[r²SCAN] HfTi [Cmcm]: magnetisation = 0.048 T, spin polarisation at Fermi level = -9 %
[r²SCAN] orthorhombic RhY3 [No. 63]: magnetisation = 0.079 T, spin polarisation at Fermi level = 27 %
[r²SCAN] cubic Al20Cr2La [No. 227]: magnetisation = 0.099 T, spin polarisation at Fermi level = 7 %
[r2SCAN+U] rhombohedral Ni3Li2SbO8 [No. 148]: magnetisation = 0.25 T